First-principles data

When AuIrS2 (R-3m, #166) is calculated with PET-OMat-S (machine-learned potential), the energy of formation is -0.3 eV/atom.
When Ta2NbSi (Ama2, #40) ((010)-plane biaxial strain: -1%) is calculated with r²SCAN+rVV10, the density of states within about 0.2 eV of the Fermi level is 1.040 states/eV per atom, the energy relative to the unstrained cell is 3.427 meV/atom and the mean in-plane stress, positive in tension is -3.330 GPa.
We ran WC on YPt2Al (P63/mmc) (remark: doubtful: it includes the strain energy of another functional's geometry) and found that its energy of formation is -1.2 eV/atom.
We ran MACE-MPA-0 (machine-learned potential) on Ni5Au (P4/mmm, #123) and found that its lowest optical phonon at the zone centre (negative if imaginary) is 70.71 cm⁻¹.
When ordered Mg0.5Zn0.5Te (P-4m2, #115) (+2.4% strain applied along the [001] axis) is calculated with LDA, the energy relative to the unstrained cell is 1.763 meV/atom and the uniaxial stress, positive in tension is 0.822 GPa.
When TiTaMnNi (F-43m) (+1% biaxial strain in the (001) plane) is calculated with PET-MAD-S 1.6 (machine-learned potential), the lowest optical phonon at the zone centre (negative if imaginary) is 82.83 cm⁻¹.
When Li2TlP (Fm-3m, #225) is calculated with mTASK, the mean electron mass is 0.09 m_e.
When TiWP (Pmmn, #59) is calculated with vdW-DF-cx (remark: doubtful: it includes the strain energy of another functional's geometry), the energy of formation is -0.7 eV/atom.
When Zr2TiS3H3Cl3 (Cm) is calculated with HSE06+D3(BJ), the bulk modulus is 56 GPa.
When Cs5K3S2Se2 (Cm) (+1.2% uniaxial strain along [100]) is calculated with DD-RSH-CAM, the calculated band gap is 4.0 eV.
When Rb3KI4 (Cmmm) (-2% biaxial strain in the (001) plane) is calculated with SCAN+rVV10, the energy relative to the unstrained cell is 2.921 meV/atom and the mean in-plane stress, positive in tension is -0.499 GPa.
When Ti2Ru4IrAl3 (P4mm) is calculated with r2SCAN, the phonon-limited resistivity at 300 K is 15 μΩ cm.
When BaHfSe3 (P-1, #2) is calculated with DD-r²SCANH, the calculated band gap is 1.1 eV.
When BaLaPt2Zn2 (P-3m1, #164) is calculated with MACE-MPA-0 (machine-learned potential), the volume is 25 Å³/atom.
When TiWAl (Cmcm) is calculated with r2SCAN, the phonon-limited resistivity at 300 K is 35 μΩ cm.
We ran r2SCAN on NaZr2BiTe2 (R-3m, #166) (remark: without LO-TO splitting) and found that its top optical phonon is 191 cm-1.
When MgScCu2 (Fm-3m, #225) is calculated with HSE06, the bulk modulus is 78 GPa.
When titanium(III) oxide (Ti2O3) (C2/m, #12) is calculated with PBEsol, the density of states within about 0.4 eV of the Fermi level is 0.473 states/eV per atom.
We ran LDA on Hf3ZrO (Pm-3m) and found that its energy of formation is -1.3 eV/atom.
We ran rigid-ion Morse (force field) on t-zirconia (+3% strain applied along the [100] axis) (remark: doubtful) and found that its energy relative to the unstrained cell is 9.956 meV/atom and its uniaxial stress, positive in tension is 9.479 GPa.
When Hf3Nb5Ru4 (I4/mmm) (+2% uniaxial strain along [001], other dimensions held) is calculated with vdW-DF, the density of states within about 0.4 eV of the Fermi level is 0.830 states/eV per atom.
When Nb4InGaC2 (P-6m2, #187) is calculated with WC, the density of states within about 0.2 eV of the Fermi level is 0.452 states/eV per atom.
We ran HSE06 on NbPtZn (P-6m2) and found that its lowest optical phonon at the zone centre (negative if imaginary) is 80.68 cm⁻¹.
We ran PBEsol on SnGe2SiSe8 (P-4, #81) and found that its lowest optical phonon at the zone centre (negative if imaginary) is 32.82 cm⁻¹, its mean electronic relative permittivity is 7.817 and its long-wavelength refractive index (mean over directions) is 2.796.